formula  symmetry  functional  result
CsZnScTe3  Cmcm  r2SCAN+rVV10  ρ 5.18 g/cm^3; energy above the convex hull of competing phases -25 meV atom⁻¹; energy of cohesion 3.56 eV atom⁻¹
Ti Σ7(21-30) with S  -  PBE  boundary energy σGB 0.344 J/m²; solute segregation energy -0.653 eV per solute; E_seg (weakest-bound solute) -0.653 eV; grain-boundary expansion eGB 0.618 Å